crystal  symmetry  system  method  remark  result
scission of AlHCl₂* into AlHCl* and Cl* on γ-TiAl(110) terminated by Al  -  -  optB88-vdW//rev-vdW-DF2  this method puts whole depositions too far uphill  reaction energy at infinite separation of the adsorbed species 0.30 eV
Ti(N(CH3)2)Cl adsorbed on Si-terminated C54-TiSi2(111)  -  -  optB88-vdW//rev-vdW-DF2  the same calculation in rev-vdW-DF2 missed its lab check  ΔE_f (vs. Ti(s), CH₄(g), NH₃(g), HCl(g), H₂(g)) -1.56 eV
lone Mo adatom on stepped Rh(111) at the B step (triangular microfacet)  -  -  transition-state theory on RPBE with PBEsol's prefactor  the same calculation in r2SCAN+rVV10 missed its lab check on barriers; the adatom is metastable, as it's lower once it enters or rearranges the surface  hop frequency per pathway on the terrace at 25 °C 530000 s⁻¹; hop frequency per pathway on the terrace at 100 °C 1.2e+07 s⁻¹; hop frequency per pathway on the terrace at 250 °C 4.5e+08 s⁻¹; hop frequency per pathway on the terrace at 400 °C 3.3e+09 s⁻¹
α-Al₂O₃  R3̄c  Cl in an interstitial position  r2SCAN with HSE06 band edges  a lower state may be missing; the guest may have taken a host atom's site; such peaks were too low in GaN  peak emission energy E_em for electron capture at charge 0 (if radiative) 1.87 eV
Ir/Ir(111), single adatom at a B-type step with alternating Ir and Bi edge atoms  -  -  r2SCAN+rVV10  the adatom is metastable, as it's lower once it enters or rearranges the surface; the added element's arrangement is assumed  distance to the nearest Ir atom at the step's foot 2.51 Å; Bader charge at the foot of the step -0.17 e; absolute Hirshfeld spin magnetic moment at the base of the step 0.14 Bohr magnetons
an O vacancy holding two H in amorphous Ga2O3  -  mean over sites  HISS + transition-state theory with r2SCAN prefactors  a learned potential made the glass; not checked against measurements  log10 k, k in s⁻¹, for the lowest-barrier conversion of two H on metals into H₂, charge state 0, 100 °C -8.0; log10 k, k in s⁻¹, for the lowest-barrier conversion of two H on metals into H₂, charge state 0, 250 °C -2.0; log10 k, k in s⁻¹, for the lowest-barrier conversion of two H on metals into H₂, charge state 0, 400 °C 1.4
first intermediate in the aqueous cleavage of the Si-C bond of Si(CH2SiH3)(OH)2-CH2SiH3 (a cluster model of SiC or SiCO) by HF  -  3 further explicit waters, etchant at 1 mol/L, dissociative path; at this point: with the bond broken and nothing in its place  ωB97M-V/SMD//B3LYP-D4  -  partial charge on the central Si from IAO population analysis 1.77 e; IAO charge q(C) of the leaving atom -0.89 e
amorphous In-Zn oxide (In:Zn = 1:3)  -  O atom (bonded to 1 In and 3 Zn; 3.90 Å from the defect) at interstitial H (charge +1; as a hydroxyl; nearest metals Zn at 2.4 Å, Zn at 2.5 Å, Zn at 2.6 Å, In at 2.7 Å and Zn at 2.8 Å)  r2SCAN  such values missed their lab check; a learned potential made the glass; includes a lasting rearrangement of the glass  ¹⁷O C_Q 1.87 MHz; electric field gradient asymmetry parameter 0.60
amorphous In-Ga-Zn-O (In:Ga:Zn = 1:1:4)  -  O atom (bonded to 1 Ga and 3 Zn at 1.85 to 2.10 Å) (the lower in coupling of 2 such), defect-free, quenched sample 1  HSE06 on r2SCAN geometries  such values missed their lab check; a learned potential made the glass  ¹⁷O C_Q -2.09 MHz
Si  -  Cd in an interstitial position, charge +1, spin 1/2, about Td symmetry, nucleus: Cd with 10 Si at 2.53 to 2.80 Å, part of the defect and with the most spin  PBEsol on HSE06 geometries  this charge is never the stable one; probably depends on the cell's size; the isotropic part lacks core polarization  isotropic part of the hyperfine interaction with cadmium-111 -3056 MHz; anisotropic ¹¹¹Cd hyperfine coupling constant b (A∥ = a + 2b) 0.00 MHz
the gas-phase dissociative ionization e⁻ + ZnCl(OMe) → Zn(OMe) + Cl⁺ + 2 e⁻  -  -  PBE0-D3(BJ)//ωB97X-D3(BJ)  not checked against measurements  thermochemical threshold at 0 K 17.36 eV
amorphous phase of InGaZnO₄ (270 K/ps quench)  -  Zn atom (bonded to 4 O; 2.86 Å from the defect) at an O vacancy (charge +2; the missing O was bonded to 1 In, 1 Ga and 2 Zn; nearest metals Ga at 2.2 Å, In at 2.4 Å, Zn at 2.7 Å, Zn at 2.9 Å and Ga at 3.3 Å)  r2SCAN  such values missed their lab check; a learned potential made the glass  ⁶⁷Zn quadrupole coupling constant (C_Q) 23.6 MHz; electric field gradient asymmetry parameter 0.49
clean (100) surface of tungsten  -  one impact of a neutral 25 eV He atom, incident along the normal, on a line that passes 0.35 Å from W 1.5 Å below the top and 1.87 Å from W 3.1 Å below the top, slab at 0 K, depths below the host's highest atom, negative above it  r2SCAN molecular dynamics  one trajectory, not a mean  depth coordinate of the projectile at time 0.4 fs -2.77 Å; depth coordinate of the projectile at time 2.3 fs -2.12 Å; depth coordinate of the projectile at time 4.1 fs -1.47 Å; depth coordinate of the projectile at time 6.1 fs -0.82 Å; depth coordinate of the projectile at time 8.1 fs -0.18 Å; depth coordinate of the projectile at time 10.2 fs 0.46 Å
SiHI surface species on tetragonal MoSi₂(110) with Mo and Si in the outermost layer  -  -  r2SCAN+rVV10//rev-vdW-DF2  the same calculation in rev-vdW-DF2 missed its lab check; some starts fell apart, so it may be short-lived  formation energy relative to SiH₄(g), HI(g) and H₂(g) -1.97 eV
wurtzite Al₀.₈₃Sc₀.₁₇N alloyed with In at 12.5% of the cation sites  -  stress-free, one quasi-random Al34Sc8In6N48 cell, single domain  LDA  not checked against measurements  elastic tensor component C11 319 GPa; elastic tensor component C12 146 GPa; elastic tensor component C13 127 GPa; elastic tensor component C33 270 GPa; elastic tensor component C44 92 GPa
amorphous In-Ga-Zn-O (In:Ga:Zn = 3:1:2)  -  O atom (of a hydroxyl; neighbours Zn at 1.94 Å (which has 4 O), In at 2.13 Å (4 O); H at 1.023 Å; 1.02 Å from the defect) at interstitial H (charge -1; as a hydroxyl; nearest metals Zn at 2.5 Å, Ga at 2.6 Å, Zn at 2.6 Å, Zn at 2.6 Å and In at 2.7 Å)  r2SCAN  not checked against measurements; a learned potential made the glass; it may ionize in a larger cell; metals trap two of the electrons, and in HSE06 such forms are almost never as stable as charge +1; includes a lasting rearrangement of the glass; without the cell's charged background, about 0.2 eV higher per unit of positive charge; with the core hole its sign may differ  initial-state O 1s core-level shift (CLS) from the mean O binding energy in the defect-free film 0.10 eV; initial-state O 1s core-level binding energy shift relative to the same atom in the defect-free structure -0.50 eV
bare TiN(100)  -  reaction W(CO)6 → W(CO)5* + CO* at a full inhibitor layer of butanethiol (bound by BuSH → C4H9S* + ½ H2; 5.6 per nm²), less one molecule per cell,, 1.78 nm² cell  r2SCAN+rVV10  an unconfirmed saddle; the reference layer relaxed to a lower form  reacting W-C distance at the transition state 2.38 Å; reacting C-Ti distance at the transition state 3.40 Å
sinoite (Si₂N₂O)  -  C–vacancy defect pair (C_N–V_N), charge -1, spin 1/2, about C1 symmetry, nucleus: N with 3 Si at 1.70 to 1.77 Å, 4.47 Å from the atom with the most spin  DD-PBE0 on HSE06 geometries  -  isotropic part of the nitrogen-14 hyperfine tensor 18.0 MHz; axial part b of the ¹⁴N hyperfine interaction (A∥ = a_iso + 2b) 2.78 MHz; ¹⁴N NQCC -2.15 MHz; atomic spin population (Voronoi partitioning) 0.056 electrons
the gas-phase dissociative ionization e⁻ + BuPO3H2 → CH2CH2P(O)(OH)2⁺ (rearranged) + C2H5 + 2 e⁻  -  parent molecule: butylphosphonic acid  PBE0-D3(BJ)//ωB97X-D3(BJ)  not checked against measurements  thermochemical threshold at 0 K 11.19 eV
Ni3Si  Pm-3m  N trapped at a vacancy of Ni, N next to 5 Ni  r2SCAN  rough, from a coarse k-mesh  relaxation volume 5.6 Å^3
gas-phase reaction Si(NHiPr)(NMe2)3 → Si(NH2)(NMe2)3 + propene  -  -  CCSD(T)//PBE0-D3(BJ)  not checked against measurements  ΔH_rxn at 298 K 68.8 kJ mol⁻¹
GeCl₄ + AlH₃ → GeHCl₃ + AlH₂Cl (gas-phase ligand exchange)  -  -  ωB97X-D3(BJ)  -  length of the newly formed Al–Cl bond in the second product 2.10 Å; Mayer bond order of the new Al-Cl bond in the second product 1.18; Hirshfeld charge on Al in the second product 0.52 e
gaseous diethyltellurium (TeEt2)  -  Te atom (bonded to 2 C), isolated molecule  PBEsol ΔSCF on r2SCAN+rVV10 geometries  its lab check passed, but lacked some of these elements; its calibration, in a metal, may not carry over  E_B(Te 3d5/2) (E_vac = 0, calibrated to one experimental line) 579.15 eV
a-HfO₂ with an OH site density of 6.7 sites/nm²  -  (ethylcyclopentadienyl)(pyrrolyl)ruthenium adsorbed, 1.19 nm² cell, gas at 10 Pa  transition-state theory on ωB97M-V//r2SCAN+rVV10  not checked against measurements; one patch of a glass that a learned potential made  log10(equilibrium coverage) of the molecularly adsorbed species at 250 °C, as a fraction of sites and with reactions neglected 0.0